Calculated properties

Crystal  Symmetry  Case  Method  Result
Ag₃TeSe₃Br  No. 160  -  DFT-r2SCAN  average volume per atom 28.6 Å3/atom
V₄SiSb₂  No. 15  gallium atom occupying a silicon lattice site (Ga(Si)), 1 in 4  vdW-DF2  DOS near EF (about ±0.4 eV) 0.838 states/eV per atom